DFT results

| Formula | Symmetry | Functional | Calculated band gap [eV] |
|---|---|---|---|
| PaFrB2O6 | Pmn2_1, #31 | HSE06 | 5.2 |
| EuNa2IO6 | P2_1/c, #14 | HSE06 | 3.2 |
| Cs3CmSb2O6 | P-3m1, #164 | HSE06 | 3.6 |
| LiNiCl4 | P-1 | HSE06 | 1.5 |
| Sr3KBr7 | Cmcm, #63 | HSE06 | 5.0 |
| CdSb2Se4 | C2/m, #12 | HSE06 | 1.0 |
| VHfTe4 | P2/m, #10 | HSE06 | 0.0 |
| Al2LiRbCl8 | R-3, #148 | r²SCAN+rVV10 | 6.3 |
| IrBiBa2O6 | P-1, #2 | HSE06 | 1.2 |
| K3I2Br | P-3m1, #164 | HSE06 | 4.9 |
| VNb5Fe2Se20 | Pm, #6 | HSE06 | 0.0 |
| RbNb3O6(TeO3)2 | Pbcm | r²SCAN | 3.0 |